PBEsol on HSE06 geometries gives interstitial H (charge +1; 4.1 Å into the amorphous ZrO2 from the interface; nearest its centre are H at 0.0 Å, O at 1.0 Å and O at 2.3 Å) in a stack of amorphous ZrO2 on amorphous Al2O3 (remark: atoms' shifts narrowly missed their lab check; one small model of the interface) an initial-state Zr 3d binding-energy shift caused by the defect (one atom 2.7 Å from the defect's centre, the higher in value of 2 sorts there) of 0.30 eV, an initial-state Zr 3d binding-energy shift caused by the defect (one atom 2.8 Å from the defect's centre) of 0.12 eV, an initial-state O 1s binding-energy shift caused by the defect (mean over 2 atoms 3.0 Å from the defect's centre) of 0.10 eV, an initial-state Zr 3d binding-energy shift caused by the defect (one atom 3.3 Å from the defect's centre) of 0.00 eV, an initial-state O 1s binding-energy shift caused by the defect (one atom 3.3 Å from the defect's centre) of 0.09 eV and an initial-state O 1s binding-energy shift caused by the defect (one atom 3.4 Å from the defect's centre, the lower in value of 2 sorts there) of -0.07 eV.